Calculated properties

When a silicon substitutional on nitrogen (SiN) (next to 3 Ga and 3 In) in ScInGaN3 [#164] (substituted fraction x = 1/24) is calculated with r2SCAN+D3(BJ)-ATM (remark: doubtful), the total magnetization of the cell is 0.375 μ_B and the maximum spin magnetic moment on a single atom is 0.079 μ_B.

We ran r2SCAN+SOC on the (100) surface of TaWN [P4/nmm] (9.2 Å film) and found that its workfunction is 3.85 eV.

When the (110) surface of Pb3SSeTe [C2/m] (12.4 Å film) is calculated with DFT-PBEsol, the calculated band gap is 0.86 eV.

We ran r2SCAN+rVV10 on a carbon substitutional on oxygen (CO) (6-fold site) in SrCu2O3 [#65] (doped with 5.56% carbon) and found that its DOS near EF (about ±0.4 eV) is 0.381 states/eV per atom.

When a neutral zinc-on-bromine antisite defect (ZnBr) in a sheet of zinc(II) bromide (ZnBr2) (in the zinc-rich limit, using a cell of 36 atoms) is calculated with PET-OMat-S (machine-learned potential), the energy of formation is 1.48 eV.

We ran HSE12s on a (001)-cut slab of ZrTi3Nb3 (slab thickness of about 15 Å, indexed in the ordered cell, Zr atoms nearest the surface replaced with Sc) and found that its workfunction is 3.14 eV.

We ran r2SCAN+D3(BJ)-ATM on a germanium substitutional on aluminum (GeAl) (site 1 of 2) in In2Ga3Al2P7 [#160] (doped with 25% germanium) and found that its calculated energy separation between the highest filled and lowest empty states is 0.000 eV.

We ran OFR2 on Si substituting for Sn in Zn2SnGeAs4 [I-4] (1 in 5) (remark: doubtful: it includes the strain energy of another functional's geometry) and found that its energy of substitution is -0.01 eV.

When the (110) VCo3Ga2 surface [#123] (7.6 Å thick film) is calculated with hybrid DFT (HSE06), the DOS near EF (about ±0.2 eV) is 0.407 states/eV per atom.

We ran HISS on the (110) MoCu4 surface [#139] (7.2 Å thick film) (remark: doubtful: it includes the strain energy of another functional's geometry) and found that its surface energy σ is 1.87 J/m².

When Si3C [#187] is calculated with hybrid DFT (HSE06) (remark: doubtful), the DOS near EF (about ±0.2 eV) is 0.086 states/eV per atom.

When the (10-10) Mg3Pd4Al2 surface [#164] (11.3 Å thick film) is calculated with DFT-PBEsol, the workfunction is 3.91 eV.

We ran DFT (LDA) on the (001) MgTiZn surface [#129] (10.3 Å thick film) (remark: doubtful: it includes the strain energy of another functional's geometry) and found that its surface energy σ is 0.82 J/m².

We ran DFT (r2SCAN) on ScCu6O8 [Fm-3m] and found that its DOS near EF (about ±0.4 eV) is 0.421 states/eV per atom.

We ran DFT-PBEsol on K2Rb2CdP2 [#160] and found that its hole conductivity effective mass (directional harmonic mean) is 2.276 m_0, its G_VRH is 7.62 GPa, its modulus of elasticity (Hill average) is 19.83 GPa, its largest normal-mode wavenumber at the simulation cell's Brillouin-zone center is 342.3 cm^-1, its energy relative to the composition-weighted average of Rb4CdP2 and K4CdP2 in their R-3m forms is 5.493 meV atom⁻¹ and its Poisson's ratio (Hill) is 0.301.

We ran DFT-PBEsol on the (111) surface of K2VBr6 [Fm-3m] (17.6 Å film) and found that its DOS near EF (about ±0.2 eV) is 0.700 states/eV per atom, its spin polarization ratio near the Fermi energy is 100 % and its maximum spin magnetic moment on a single atom is 1.060 μ_B.

We ran DFT (r2SCAN) on a neutral missing hafnium atom (VHf) in HfTaPd6 [#194] (48-atom simulation cell, with respect to the elemental phases) and found that its energy of formation is 2.32 eV.

We ran hybrid DFT (HSE06) on a copper substitutional on calcium (CuCa) in ordered Sr0.8Ca0.2O [#87] (substituted fraction x = 1/4) (remark: doubtful) and found that its calculated widest band gap in the vicinity of the Fermi level is 3.238 eV.

When a neutral missing potassium atom (VK) in muriate of potash (KCl) (32 atoms/cell) is calculated with DFT (LDA) (remark: doubtful: the moment doesn't fit the electron count, so bands are partly filled on this k-mesh), the calculated widest band gap in the vicinity of the Fermi level is 5.174 eV and the calculated energy separation between the highest filled and lowest empty states is 0.000 eV. Experimentally, undoped KCl (rocksalt, Fm-3m) has a band gap of 8.4 eV.

We ran DFT (r2SCAN) on Ir8Te5S7 [P1] and found that its volume is 18.8 Å3/atom.

We ran hybrid DFT (HSE06) on filled β-Mn-type Mo3Pd2N and found that its enthalpy of formation is -0.22 eV atom⁻¹.

We ran hybrid DFT (HSE06) on a neutral missing tantalum atom (VTa) in YTa2Ni9 [#166] (36 atoms/cell) and found that its DOS near EF (about ±0.4 eV) is 0.627 states/eV per atom.

We ran DFT-PBEsol on an oxygen substitutional on nitrogen (ON) (next to 5 Ti and 1 Zr) in ordered Zr0.2Ti0.8N [#87] (substituted fraction x = 1/15) and found that its DOS near EF (about ±0.4 eV) is 0.432 states/eV per atom.

When Ti3SiGe2 [#194] is calculated with DFT (r2SCAN), the DOS near EF (about ±0.4 eV) is 0.346 states/eV per atom.